Simulation summary

Within AM05, trigonal MgCd3S3Se [P3m1] ((0001) biaxial strain, ε = -2.4%) is found to have an energy relative to the unstrained cell of 8.700 meV/atom and a mean in-plane stress, positive in tension of -2.273 GPa. Within DFT-r2SCAN, cubic Ni7Ag [Fm-3m] (at the lattice parameters of Pd7Ag) is found to have a mean distance to the nearest neighbour of 2.779 Å and a mean distance from the Ni site to its 12 nearest neighbours of 2.779 Å.